Simulation summary

We ran DFT (r2SCAN) on the (001) surface of YNi2Zn4 (P42/mnm) (6.0 Å film) and found that its work function is 4.0 eV.
When cubic NaLi3Ca4Tl4Sn4 (P-43m) is calculated with DFT (PBEsol), the volume is 25 Å^3/atom.
We ran vdW-DF-cx on a Pb_Ga center in tetragonal LaIr2Ga2 (I4/mmm) (1 out of 10) and found that its DOS near EF (about ±0.4 eV) is 0.460 states/eV per atom.
We ran hybrid DFT (HSE06) on a neutral V_Cr center in tetragonal NaLi2CrO4 (I-42m) (relative to the pure elements, supercell of 32 atoms) (remark: doubtful: it includes the strain energy of another functional's geometry) and found that its formation enthalpy is 12.5 eV.
When ZrSn3S7Se (Pm) is calculated with HISS, the calculated band-gap energy is 1.5 eV.
When a neutral B_Al center in orthorhombic Ga3Al2B3P8 (P222) (32-atom supercell) is calculated with DFT-LDA, the calculated largest energy gap near the Fermi level is 0.780 eV and the calculated E_LUMO − E_HOMO is 0.780 eV.
When a neutral Vac_V center in orthorhombic Ba2VN3 (Cmcm) (36-atom supercell) is calculated with DFT (r2SCAN), the average outward relaxation of the first-neighbor shell around the defect is 0.342 Å and the maximum change in position of a host atom is 0.523 Å.
We ran DFT (PBEsol) on a neutral V_Hf center (next to 1 C and 3 N) in rhombohedral Hf2CN (R3m) (relative to the pure elements, supercell of 28 atoms) (remark: doubtful: the cell isn't fully relaxed) and found that its formation enthalpy is 4.3 eV.
We ran BLYP on a neutral Y_i center in tetragonal YCuZnAl2 (I4mm) (25-atom supercell) (remark: doubtful: the average over energy may be far from the value at the Fermi level itself, and can even change the other way) and found that its DOS near EF (about ±0.4 eV) is 0.384 states/eV per atom.
When the trigonal PdPt2NiGe2 (11-20) surface (P3m1) (film thickness 8.0 Å) is calculated with BEEF-vdW (remark: doubtful: it includes the strain energy of another functional's geometry), the surface energy is 1.3 J/m^2.
When the tetragonal ZrIn2Ga (100) surface (I4/mmm) (film thickness 6.1 Å) is calculated with DFT (r2SCAN), the surface energy is 1.3 J/m^2.
We ran r2SCAN+rVV10 on the (11-20) surface of Co2Pt2Ni3 (R-3m) (6.5 Å film) and found that its work function is 4.7 eV.
When a Sn_Ga center in monoclinic CuCd2GaS4 (Cm) (1 out of 4) is calculated with r2SCAN+rVV10 (remark: doubtful: it includes the strain energy of another functional's geometry), the energy of substitution is 1.4 eV.
When the tetragonal La2Ta2O5Se2 (101) surface (I4/mmm) (film thickness 8.0 Å) is calculated with hybrid DFT (HSE06), the conduction band minimum below the vacuum level is 4.7 eV.
When the rhombohedral Sc4Pt2AuAg (11-20) surface (R-3m) (film thickness 11.7 Å) is calculated with MACE-MPA-0 (machine-learned potential), the surface energy is 1.0 J/m^2.
We ran MACE-MPA-0 (machine-learned potential) on trigonal CoAg (P-3m1) and found that its formation enthalpy is 0.3 eV atom⁻¹.